| Formula | Symmetry | Theory | Result |
|---|---|---|---|
| copper gold gallium antimonide Cu₂Au₄GaSb | R3̄m | r2SCAN meta-GGA | ε″ (interband, 3 eV) 11; ε″ (interband, 5 eV) 5.7 |
| palladium bismuth telluride Pd₉Bi₂Te | P4/mmm | r2SCAN meta-GGA | ε″ (interband, 0.5 eV) 66; ε″ (interband, 0.75 eV) 34; ε″ (interband, 1 eV) 24; ε″ (interband, 1.25 eV) 20; ε″ (interband, 1.5 eV) 28; ε″ (interband, 2 eV) 32 |